C18H4Cl4N4S4 in P-1, external pressure of 2 GPa / r²SCAN+SOC / directionally averaged hole effective mass (harmonic mean) 1.027 mₑ
Ag2TeI6 in R-3 / LDA / directionally averaged hole effective mass (harmonic mean) 0.697 mₑ
MgPb3S4 in C2/m, +2% biaxial strain parallel to (001) / r2SCAN / directionally averaged hole effective mass (harmonic mean) 0.276 mₑ / energy relative to the unstrained structure 5.889 meV/atom / avg. in-plane stress (+ = tension) 1.912 GPa
YInC3N6 in Cm / r2SCAN (remark: doubtful) / directionally averaged hole effective mass (harmonic mean) 1.706 mₑ
C14H14I6Sn in Cc / r2SCAN (remark: doubtful) / directionally averaged hole effective mass (harmonic mean) 1.072 mₑ
Rb4ZnCdPbSn in Cm / mBJ / directionally averaged hole effective mass (harmonic mean) 1.351 mₑ
γ-MgH2 in Pbcn, ε = +1.6% along [010], all other strain components zero / PBEsol / directionally averaged hole effective mass (harmonic mean) 1.102 mₑ / energy relative to the unstrained structure 0.550 meV/atom / uniaxial stress (+ tensile, − compressive) 1.326 GPa
BiSbOSe2 in Cmc21 / mBJ / directionally averaged hole effective mass (harmonic mean) 0.530 mₑ
K2Hf2O5 in C2/m / PBEsol (remark: doubtful) / directionally averaged hole effective mass (harmonic mean) 2.670 mₑ
GaTaO4 in C2/m / PBEsol (remark: doubtful) / directionally averaged hole effective mass (harmonic mean) 2.747 mₑ
Ag4TeF2 in I4/mmm / r²SCAN+D3(BJ) / directionally averaged hole effective mass (harmonic mean) 0.891 mₑ
C5H6N2S5 in P-1 / HSE06+D3 (remark: doubtful) / directionally averaged hole effective mass (harmonic mean) 4.962 mₑ
ordered Sc0.5Ga2.5BN4 in P3m1 / r2SCAN / directionally averaged hole effective mass (harmonic mean) 0.705 mₑ
ordered PbCdS1.5Se0.5 in Pmm2 / TASK / directionally averaged hole effective mass (harmonic mean) 0.863 mₑ
PbRuO3 in P21/m, external pressure of 2 GPa / rVV10 / directionally averaged hole effective mass (harmonic mean) 0.508 mₑ
CuSiBiS in R3m / LAK / directionally averaged hole effective mass (harmonic mean) 0.192 mₑ / median optical transition energy 3.342 eV
C6H6BrN in P21/m, external pressure of 6 GPa / LDA (remark: doubtful) / directionally averaged hole effective mass (harmonic mean) 2.551 mₑ
CO2 in P42/mnm / r²SCAN-L (remark: doubtful) / directionally averaged hole effective mass (harmonic mean) 3.882 mₑ
ordered Cs2AgP0.5As0.5 in Amm2, +1.6% biaxial strain parallel to (100) / PBEsol / directionally averaged hole effective mass (harmonic mean) 1.028 mₑ / energy relative to the unstrained structure 1.713 meV/atom / avg. in-plane stress (+ = tension) 0.516 GPa
C10H16N2S2 in P-1, external pressure of 1 GPa / BEEF-vdW / directionally averaged hole effective mass (harmonic mean) 1.420 mₑ
Y2TaN3O in Immm, lattice fixed to that of La2TaN3O / PBEsol / directionally averaged hole effective mass (harmonic mean) 0.286 mₑ
Sr3CaO4 in Cmmm / PBEsol / directionally averaged hole effective mass (harmonic mean) 0.816 mₑ / isotropic shear modulus μ (Hill approximation) 62.95 GPa / E_Hill 155.5 GPa / Voigt-Reuss-Hill Poisson ratio ν_VRH 0.235 / longitudinal acoustic velocity (polycrystalline average) 6.202 km/s
tetragonal tungsten bronze K2LaNb5O15 in P4/mbm, -2.4% biaxial strain parallel to (001) / HSE06 (remark: doubtful) / directionally averaged hole effective mass (harmonic mean) 2.171 mₑ
WCl6 in R-3, +2.25% shear strain between [1-100] and [11-20] / mTASK (remark: doubtful) / directionally averaged hole effective mass (harmonic mean) 4.425 mₑ
Ca3Nb2O8 in R-3m / MS2 (remark: doubtful) / directionally averaged hole effective mass (harmonic mean) 2.518 mₑ
Sr2HfPbO6 in R3 / r2SCAN (remark: doubtful) / directionally averaged hole effective mass (harmonic mean) 1.077 mₑ
InGa3Al2N6 in C222 / TASK / directionally averaged hole effective mass (harmonic mean) 0.530 mₑ
C4H9Cl2F3O3PSSb in P21/c / vdW-DF-cx / directionally averaged hole effective mass (harmonic mean) 3.316 mₑ
Ge3Si3N8 in R3, +3% uniaxial strain along [0001] / r2SCAN (remark: doubtful) / directionally averaged hole effective mass (harmonic mean) 1.329 mₑ
LiGaO2 in R-3m / MS2 (remark: doubtful) / directionally averaged hole effective mass (harmonic mean) 1.383 mₑ
BaSe2S in P-421m / TASK / directionally averaged hole effective mass (harmonic mean) 1.094 mₑ
C2H5N3O3 in Cc / LDA (remark: doubtful) / directionally averaged hole effective mass (harmonic mean) 3.591 mₑ